First-principles data

| compound | theory | remark | result |
|---|---|---|---|
| interface of Ba$_{0.5}$Sr$_{0.5}$Zr$_{0.25}$Sn$_{0.75}$O$_{3}$ with KTa$_{0.5}$Nb$_{0.5}$O$_{3}$, (001) orientation, at the in-plane lattice constant of PrScO$_{3}$ | a dielectric-dependent hybrid+SOC | this method failed a lab check: barrier for electrons | conduction band step from Ba$_{0.5}$Sr$_{0.5}$Zr$_{0.25}$Sn$_{0.75}$O$_{3}$ to KTa$_{0.5}$Nb$_{0.5}$O$_{3}$ -1.551 eV |
| film of ThNi$_{2}$(0001) on Mg$_{3}$Sb$_{2}$(10$\bar{1}$1) | r2SCAN+rVV10 | this method failed a lab check: work of separation | ideal work of separation 2.17 J m-2 |
| Fm-3m Pb(100) on P213 RuGe(100) | r2SCAN+rVV10 | - | d$_{min}$ (film–substrate) 2.74 angstrom; dipole potential step across the interface -0.94 eV |
| IrGa/Ge(001) stack | r2SCAN with HSE06 band edges | this method failed its lab check | electron barrier height 0.62 eV; hole barrier height 0.04 eV |